Calculated properties

bare, unpassivated (101̄0) AlN, Cl atom (bonded to N of the surface) of reacted Cl2 (split into Cl (on Al) and Cl (on N)), surface concentration Γ = 1.08 nm⁻² | HSE06 ΔSCF on r2SCAN+rVV10 geometries (remark: not checked against measurements; other products may be lower; less sure, as electrons probably drifted into a level that the hole pulls down) | Cl 2p3/2 core-level shift (CLS) from Cl bonded to Cl in the free Cl₂ molecule: -2.28 eV
monoclinic zirconia, complex of germanium on the zirconium site and niobium on the zirconium site (GeZr–NbZr), charge -2, spin 1/2, about C1 symmetry, nucleus: O with 1 Nb at 2.02 Å and 2 Zr at 2.11 to 2.16 Å, 2.02 Å from the atom with the most spin | PBEsol on HSE06 geometries | ¹⁷O Fermi contact term: 3.83 MHz | ¹⁷O dipolar hyperfine coupling T (A∥ = a_iso + 2T): -3.38 MHz | atomic spin population (Voronoi partitioning): 0.033 electrons
GaP (F-43m) with Mg on 3.12% of the Ga sites (7.7×10²⁰ cm⁻³), periodic array of neutral dopants, at the undoped r2SCAN lattice, no spin-orbit coupling | TASK on r2SCAN geometries (remark: the same calculation in HSE06 missed its lab check) | calculated ΔEg on doping (host-like band edges): -0.011 eV
monoclinic HfO2 (P21/c), N on O's site next to Nb on Hf's site, charge -1, spin 1/2, on the O site with 4 Hf at a mean 2.20 Å, about C1 symmetry, nucleus: Hf with 7 O at 2.05 to 2.25 Å, 3.44 Å from the atom with the most spin | HSE06 | atomic spin population (Voronoi partitioning): 0.004 electrons | d contribution to the site's PAW-sphere spin magnetisation: 0.003 electrons
bare, unpassivated (110) RuAl, C atom (bonded to 3 C, and to Ru of the surface) of intact adsorbed (2,4-dimethylpentadienyl)(ethylcyclopentadienyl)ruthenium, surface concentration Γ = 1.00 nm⁻² | RPBE ΔSCF on r2SCAN+rVV10 geometries (remark: not checked against measurements; partly dissociated, with a bond stretched by over 18%) | core-level C 1s binding-energy shift (relative to C bonded to 3 C and Ru in gaseous Ru(EtCp)(dmpd), 1.43, 1.43, 1.51 and 2.15 Å from its heavy neighbours, after adding the adsorbate-free surface's work function): -0.87 eV
gallium zinc oxide (amorphous, 1 Ga per 2 Zn), O atom (bonded to 4 Zn; 3.31 Å from the defect) at an O vacancy holding one H (charge +1; as H on metal; the missing O was bonded to 1 Ga and 2 Zn; nearest metals Ga at 1.8 Å, Zn at 1.9 Å, Zn at 2.4 Å, Zn at 3.3 Å and Zn at 3.4 Å) | r2SCAN (remark: not checked against measurements; a learned potential made the glass; without the cell's charged background, about 0.2 eV higher per unit of positive charge; with the core hole its sign may differ) | O 1s binding energy shift in the initial-state approximation, relative to the O mean in the pristine film: 0.08 eV | initial-state contribution to the O 1s binding energy shift, referenced to the same atom with no defect present: 0.10 eV
quartz (silica) (P3₂21, #154), complex of fluorine on the oxygen site and zirconium on the silicon site (FO–ZrSi), charge 0, spin 1/2, about C1 symmetry, nucleus: Si with 4 O at 1.61 to 1.62 Å, 4.83 Å from the atom with the most spin | DD-PBE0 on HSE06 geometries (remark: this charge is never the stable one) | atomic spin population (Voronoi partitioning): 0.008 electrons
hexagonal WS₂ (2H, P63/mmc) with 6.25% F occupancy of the S site (2.3×10²¹ F atoms/cm³), bulk vdW solid, neutral dopant array, undoped-host lattice parameters from r2SCAN+rVV10, site point group m, SOC off | LAK on r2SCAN+rVV10 geometries (remark: not checked against measurements; another form is close in energy, and other methods may prefer it; other states lie between the host-like edges) | calculated ΔEg on doping (host-like band edges): 0.029 eV
CF₄ on the fully Si–Cl terminated Si(111) surface, molecularly adsorbed at 0.87 per nm² | rev-vdW-DF2//r2SCAN+rVV10 (remark: not checked against measurements) | adsorption energy E_ads (negative = exothermic): -0.12 eV
Al₀.₂₅Ga₀.₇₅N/GaN(0001) with the Al₀.₂₅Ga₀.₇₅N coherently strained to the substrate, N atom (bonded to 1 H at 1.00 Å and 3 Ga at 1.95 Å; bonded to the added H; 1.2 Å into the Al0.25Ga0.75N from the interface at the Ga face (0001) of GaN) at interstitial H (charge +1; 0.2 Å into the Al0.25Ga0.75N from the interface at the Ga face (0001) of GaN) in a stack | HSE06 ΔSCF (remark: atoms' shifts narrowly missed their lab check; one small model of the interface; the alloy is an ordered stand-in; includes this model's interface dipole) | N 1s core-level shift relative to the mean binding energy inside defect-free GaN: 1.29 eV
bilayer of H-WSTe (Te-W-S from the bottom) on H-WSTe (S-W-Te from the bottom) in AbA BcB stacking, atomic planes listed from the bottom, A/B/C for anions and a/b/c for cations | rev-vdW-DF2 with spin-orbit coupling (remark: not checked against measurements) | VB splitting at K (top two bands): 51 meV | site-averaged interlayer electrostatic potential difference φ_upper − φ_lower: -15.7 mV
hydrolytic cleavage of the silicon–oxygen bond of the SiO₂ model compound Si(OH)₂F-OSiH₃ by H2O in an aqueous medium, microsolvated with 1 extra H2O, in neat H2O, associative (via adduct) | PBE0-D3(BJ)/SMD//B3LYP-D4 (remark: this method missed its lab check) | activation free energy at 25 °C (largest rise from the reactants or any earlier minimum): 78.6 kJ/mol | log10 k (Eyring, per bond, k in s⁻¹, 25 °C, pure water): -1.0
β-Si3N4(10-10) with 4.5 NH2 and 4.5 NH per nm², after replacing 0.8 NH2 per nm² by Br, 1.32 nm² cell | HSE06//r2SCAN+rVV10 | ΔE_vac vs. the unmodified surface (referenced to the potential deep in the slab): 0.40 eV
cation–anion co-doped tetragonal Hf₀.₅Zr₀.₅O₂ (P42/nmc) with Al on 6.25% of cation sites and Cl on 3.12% of anion sites, stress-free, Hf₁₅Zr₁₅Al₂O₆₂Cl₂ SQS supercell, one configuration | r2SCAN+rVV10 (remark: this method missed its lab check; the tetragonal cell is distorted, and is tetragonal only on average; the cell is held, and may deform if free) | mean strain-clamped static permittivity, electronic plus ionic: 58.5 | lowest principal static dielectric constant at constant strain: 18.4 | intermediate principal value of the clamped static dielectric tensor: 65.9 | maximum principal static dielectric constant, strain-clamped: 91.3
In-Ga-Zn oxide (amorphous, 5:1:3 metal atomic ratio), O atom (neighbours Ga at 1.82 Å (which has 4 O), Zn at 1.94 Å (4 O), Zn at 2.10 Å (5 O)), defect-free, melt-quenched sample 5, broadened by 1 eV, energy scale aligned to the experimental peak of ZnO | LAK with a full core hole on r2SCAN geometries (remark: not checked against measurements; a learned potential made the glass) | O K-edge absorption cross section at the 1st of 2 peaks: 1.01 Mb | O K-edge XAS intensity at the top of peak 2 of 2 (as a cross section): 0.81 Mb
the reaction Ru(CH2CHCHCH2)(PhEt)* → Ru(cyclo[C(CHCH3)CHCHCHCHCH])(CH2CHCHCH2)* + H* on Ru(0001) precovered with 7.5 O per nm², 1.59 nm² cell, PhEt: ethylbenzene | RPBE//rev-vdW-DF2 (remark: an adsorbate's ring lies on the surface, and has nearly left its metal; an adsorbed state may be short-lived; the reactant is unbound in this method, so this means little) | ETS − EIS, with the adsorbed reactant as initial state: 0.51 eV
indium gallium oxide (amorphous, 1 In per 5 Ga), O atom (bonded to 1 In and 2 Ga; 3.30 Å from the defect) at interstitial H (charge -1; as H on metal; nearest metals In at 1.7 Å, Ga at 2.3 Å, Ga at 2.7 Å, Ga at 2.9 Å and Ga at 3.0 Å) | HSE06 on r2SCAN geometries (remark: such values missed their lab check; a learned potential made the glass; usually not the lowest form at this charge; includes a lasting rearrangement of the glass) | ¹⁷O QCC (C_Q): 5.93 MHz
HfN (hafnium nitride) (Fm3̄m, #225), gallium impurity atoms dissolved, Δμi ≤ 0 and vacancy E_f ≥ 0 as the only bounds on the rich limits, no limits from other compounds | PBEsol on r2SCAN geometries (remark: not checked against measurements; this route is in doubt) | activation energy for interstitial diffusion at equilibrium under Hf-rich conditions, referenced to the most stable site: 8.63 eV | activation energy for interstitial diffusion at equilibrium under N-rich conditions, referenced to the most stable site: 9.99 eV
a-SiOₓ (x = 1.75, Si₄₀O₇₀ model), reaction Si-O + HBr → Si-Br + H-O of one molecule with one Si-O bond, for the bond with the lowest-energy transition state found | r2SCAN+rVV10 (remark: barely checked against measurements; the glass is a bond-switching model; probably about 0.2 eV too low, to judge by coupled cluster on molecules) | ETS − E(lowest state of the molecule beside the bond): 0.48 eV
wurtzite GaN (0001) slab model (space group P63mc, 6 cation layers, no substrate), 2×2 slab, positive and negative faces covered with NH₂⁻ and H⁺, respectively, at 1 per 35 Å² each | r2SCAN+rVV10 (remark: not checked against measurements; unsure, as the film's gap is nearly or fully closed in r2SCAN+rVV10; only metastable; rough) | energy of an S = 1 state with respect to the S = 0 state: -0.5 eV
4H-silicon carbide, complex of nitrogen on the carbon site and scandium on the silicon site (NC–ScSi), 4H structure, charge state 0, at the carbon site coordinated by 4 Si at 1.88 to 1.90 Å and the silicon site coordinated by 4 C at 1.88 to 1.89 Å | r2SCAN (remark: such values missed their lab check) | ΔEB(C 1s) relative to the perfect crystal (initial state, mean of 2 atoms 3.5 Å from the defect centre): 0.14 eV | ΔEB(C 1s) relative to the perfect crystal (initial state, mean of 2 atoms 3.8 Å from the defect centre): 0.06 eV | initial-state Si 2p core-level shift ΔEB with respect to the perfect crystal for the atom at 4.7 Å from the defect centre: 0.24 eV
oxidative attack of H₂O₂ together with NH₃ on the Si–Si bond of the silicon model cluster SiF₃-SiH₃ in water, multi-step oxidation pathway, 3 extra explicit waters, 1 mol L⁻¹ pre-associated etchant | ωB97M-V/SMD//B3LYP-D4 (remark: this method missed its lab check; in ωB97M-V/SMD it lies below a neighboring minimum, so is no barrier from that side) | G_rel of the 2nd TS (H transfer, 25 °C, reference: reactants at infinite separation): 29.7 kJ/mol
zinc-blende CdTe (F-43m), In on Cd's site next to P on Te's site, charge 0, C3v symmetry, local vibrational mode: the highest of 2, mainly a stretch of In-P | r2SCAN | mode kinetic energy fraction on the defect P: 0.87 | squared amplitude of the normalised mass-weighted eigenvector on one In atom at a distance of 2.52 Å from the defect P: 0.12 | angle between ⟨111⟩ and the displacement of the defect P atom: 0 degrees
elementary step SiHCl₃* → SiHCl₂* + Cl* on the Si termination of tetragonal MoSi₂(112) at 12.1 nm⁻² O precoverage, A = 1.24 nm² | harmonic transition-state theory on RPBE//rev-vdW-DF2 (remark: the surface itself rearranges; the layer has a lower arrangement that the search missed; may include a further rebuilding of the surface; the barrier may be too low, as DFT didn't follow the whole path; the reactant is unbound in this method, so this means little) | lg(k_fwd/s⁻¹) at 200 °C: -3.1 | lg(k_fwd/s⁻¹) at 300 °C: -0.3 | lg(k_fwd/s⁻¹) at 400 °C: 1.6
HCO(ad) on a Rh(211) slab preloaded with 1.7 C5H4Et groups per nm², A = 1.78 nm² | optB88-vdW//rev-vdW-DF2 (remark: the same calculation in rev-vdW-DF2 missed its lab check on clean surfaces; the clean surface's cell may differ in width) | adsorption energy difference from the bare surface (positive if weaker): -0.15 eV
gaseous VO2Cl, name: chlorodioxovanadium | G0W0@ωB97X-D3(BJ)//ωB97X-D3(BJ) (remark: not checked against measurements) | EB of occupied level 1 (numbered from the HOMO, degenerate levels grouped): 11.8 eV | EB of occupied level 2 (numbered from the HOMO, degenerate levels grouped): 12.4 eV | EB of occupied level 3 (numbered from the HOMO, degenerate levels grouped): 12.4 eV | EB of occupied level 4 (numbered from the HOMO, degenerate levels grouped): 12.9 eV | EB of occupied level 5 (numbered from the HOMO, degenerate levels grouped): 13.6 eV | EB of occupied level 6 (numbered from the HOMO, degenerate levels grouped): 14.0 eV
uncoated hexagonal La₂O₃ (0001), ordered monolayer of the sulfonic acid C18H38O3S (R-SO3H → RSO3* + H*, R = octadecyl, H* on a surface anion), molecular coverage 3.74 nm⁻², 2 per periodic cell | BEEF-vdW on rev-vdW-DF2 geometries (remark: not checked against measurements; includes a rearrangement of the surface) | reaction energy per molecule relative to the uncoated surface and gas-phase molecules (negative = favorable): -3.48 eV
antipolar orthorhombic HfO₂ (space group Pbca) in which aluminum and yttrium substitute for 3.12% and 3.12% of the cations, respectively, and 1.56% of the oxygen sites are left empty to compensate, stress-free, Hf₃₀AlYO₆₃ SQS supercell, one configuration | LDA (remark: not checked against measurements) | total energy relative to the ferroelectric orthorhombic phase (Pca21): -19.5 meV per formula unit
a Si dangling bond (backed by three Si) near the interface of SiO2 on Si(001) (model 3), 0.8 Å into the Si from interface 2, total charge 0, reaction: Si• + HF → Si-F + H | RPBE (remark: one path at one site in one model; the released atom ends up bonded, not free; not checked against measurements) | activation energy of the forward reaction: 0.92 eV
MgZn7Se8 (F-43m), Pb on Mg's site, an ordered alloy | DD-RSH-CAM (remark: a further charge may be stable) | highest stable charge state: 2 e | lowest thermodynamically stable charge state: 0.00 e
TaNI₃(a) → TaI₃(a) + N(a) step on an ε-TaN(101̄1) slab terminated by N | harmonic transition-state theory on optB88-vdW//rev-vdW-DF2 (remark: the same calculation in rev-vdW-DF2 missed its lab check on barriers) | lg(k_fwd/s⁻¹) at 200 °C: -15.4 | lg(k_fwd/s⁻¹) at 300 °C: -10.5 | lg(k_fwd/s⁻¹) at 400 °C: -7.0 | lg(k_rev/s⁻¹) at 300 °C, site-normalised, unit coverages: -5.3
β-gallium oxide (C2/m, #12), complex of indium on the gallium site and the oxygen self-interstitial (In_Ga–Oᵢ), charge -1, spin 1/2, on the Ga site with 6 O at a mean 2.00 Å, about C1 symmetry, nucleus: Ga with 5 O at 1.85 to 2.10 Å, 2.1 Å from the atom with the most spin, mean of 2 alike | HSE06 (remark: this charge is never the stable one; the isotropic part lacks core polarization) | gallium-69 hyperfine parameter along the principal axis of weakest coupling: -75.6 MHz | ⁶⁹Ga A-tensor eigenvalue of intermediate magnitude: -77.5 MHz | largest-magnitude principal value of the ⁶⁹Ga hyperfine tensor: -81.4 MHz